rock-salt magnesium oxide, (001) surface, 17.0 Å slab | rigid-ion Morse (force field) | γ_surf 1.11 J/m^2 [lab value: surface energy 1.2 J/m² ((001) face, extrapolated to 0 K)]